DFT results

With r2SCAN, we obtain for TiSiN2O (space group Cc) (+2.4% biaxial strain in the (010) plane, other dimensions held) an average of the two in-plane principal stresses (tension taken as positive) of 7.308 GPa. With PBE, we obtain for Ge2N2O (space group Cmc21) (-3% biaxial strain in the (010) plane, other dimensions held) an average of the two in-plane principal stresses (tension taken as positive) of -6.912 GPa. With PBEsol, we obtain for ordered Ba0.5Sr0.5ZrO3 (space group P4/mmm) (+2.4% biaxial strain in the (001) plane) an average of the two in-plane principal stresses (tension taken as positive) of 7.867 GPa. With PBE, we obtain for RhNiCu (space group I4mm) (+2% biaxial strain in the (001) plane, other dimensions held) (remark: doubtful) an average of the two in-plane principal stresses (tension taken as positive) of 7.234 GPa. Calculations on ordered Hg0.5Zn0.5Se0.5Te0.5 (space group P3m1) (+3% biaxial strain in the (11-20) plane, other dimensions held) with rev-vdW-DF2 yield an average of the two in-plane principal stresses (tension taken as positive) of 2.698 GPa. With PBEsol, we obtain for KNaMg2As2 (space group P4mm) (-1.5% biaxial strain in the (100) plane) an average of the two in-plane principal stresses (tension taken as positive) of -1.193 GPa. Calculations on ordered Sn0.5Ge0.5S (space group Cm) (-0.75% biaxial strain in the (001) plane) with r2SCAN (remark: doubtful: it relaxed to a cell whose proportions differ from the given one's by over 8%) yield an average of the two in-plane principal stresses (tension taken as positive) of -0.355 GPa. Calculations on ε-CoSi (-4.5% biaxial strain in the (001) plane, other dimensions held) with WC (remark: doubtful) yield an average of the two in-plane principal stresses (tension taken as positive) of -32.88 GPa. With PBE, we obtain for ordered Sn0.0625Si0.4375Ge0.5 (space group Cm) (+2.4% biaxial strain in the (100) plane, other dimensions held) an average of the two in-plane principal stresses (tension taken as positive) of 3.797 GPa. Calculations on Al1 Ga1 In4 Sb6 (space group P3m1) (-2.4% biaxial strain in the (0001) plane, other dimensions held) with PBE yield an average of the two in-plane principal stresses (tension taken as positive) of -2.597 GPa. Calculations on Al1 As6 Ga6 Sb1 (space group Cm) (+1.6% biaxial strain in the (001) plane, other dimensions held) with PBEsol yield an average of the two in-plane principal stresses (tension taken as positive) of 2.364 GPa. With PBE, we obtain for α-Si3N4 (space group P31c) (-2.4% biaxial strain in the (0001) plane) an average of the two in-plane principal stresses (tension taken as positive) of -11.65 GPa. Calculations on ordered W0.4Mo0.6N (space group P-6m2) (-0.8% biaxial strain in the (0001) plane) with PBEsol yield an average of the two in-plane principal stresses (tension taken as positive) of -5.497 GPa. Calculations on ordered Ge0.9375Si0.0625 (space group P3m1) (-2.4% biaxial strain in the (0001) plane) with PBE yield an average of the two in-plane principal stresses (tension taken as positive) of -4.066 GPa. With PBEsol, we obtain for O6 Pb2 Sn1 Zr1 (space group Amm2) (+2% biaxial strain in the (001) plane) an average of the two in-plane principal stresses (tension taken as positive) of 4.767 GPa. Calculations on Al2 Ga2 O8 Sn1 (space group C2/m) (+2% biaxial strain in the (100) plane, other dimensions held) with r2SCAN yield an average of the two in-plane principal stresses (tension taken as positive) of 8.889 GPa. With PBE, we obtain for LiNiO2 (space group P4/mmm) (+1.5% biaxial strain in the (110) plane) (remark: doubtful) an average of the two in-plane principal stresses (tension taken as positive) of 4.800 GPa. Calculations on Hf1 O2 (space group P42/nmc) (-3.6% biaxial strain in the (001) plane, other dimensions held) with PBEsol yield an average of the two in-plane principal stresses (tension taken as positive) of -27.35 GPa. Calculations on ordered Cd0.5Zn0.5O (space group Cm) (-3% biaxial strain in the (001) plane, other dimensions held) with PBE yield an average of the two in-plane principal stresses (tension taken as positive) of -7.554 GPa. With r2SCAN, we obtain for Au2 In6 Sn1 (space group P-3m1) (-1.2% biaxial strain in the (0001) plane) an average of the two in-plane principal stresses (tension taken as positive) of -1.176 GPa. Calculations on SnGe2Si3N8 (space group Pm) (+3.6% biaxial strain in the (001) plane) with PBEsol yield an average of the two in-plane principal stresses (tension taken as positive) of 9.540 GPa. Calculations on Lu1 O4 Ta1 (space group P2/c) (-3% biaxial strain in the (001) plane) with PBE yield an average of the two in-plane principal stresses (tension taken as positive) of -7.478 GPa. Calculations on PdAg2ZnAl4 (space group Amm2) (-0.8% biaxial strain in the (010) plane) with WC yield an average of the two in-plane principal stresses (tension taken as positive) of -0.831 GPa. With PBE, we obtain for ordered W0.5Mo0.5O3 (space group P4mm) (+2.4% biaxial strain in the (001) plane, other dimensions held) an average of the two in-plane principal stresses (tension taken as positive) of 10.35 GPa.